1. zinc-blende Si0.5Ge0.5 in F-43m, cubic, rhodium-on-silicon substitution, site fraction 1/16: WC (remark: doubtful) net spin moment of the cell 0.442 μB, largest spin moment on one atom 0.148 μB